Simulation summary

HSE06 hybrid DFT gives Hg₄Tl₈TeSeO₂ (C2/m, #12) (remark: doubtful: it includes the strain energy of another functional's geometry) an energy of mixing from Hg2Tl4SeO and Hg2Tl4TeO in the P2/m structure of 5.875 meV/atom.